DFT results

Task: estimate the r2SCAN meta-GGA result for F interface diffusion at the Mo(110) ∥ TiN(111) CSL interface (Ti termination) (periodic interface cell with 14:13 surface cells, 0.8° between the lattices, TiN strain 0.2% × -2.7%) (remark: this method missed its lab check; an idealized interface).
Answer: relative stability of substitutional F (energy above the lowest-energy F state there) 1.27 eV and relative energy of interstitial F, referenced to the most stable F state there 0.00 eV